DFT results

Q: What does optB86b-vdW+U give for monoclinic MoTlOI₄ (#5) (remark: not the ground state)?
A: The magnetization M is 0.1 μB/atom.

Task: estimate the DFT-PBEsol result for a neutral Ru vacancy in Ta2W2Ru (I4/mmm) (25-atom cell).
Answer: DOS within ~0.4 eV of EF 0.567 states/eV per atom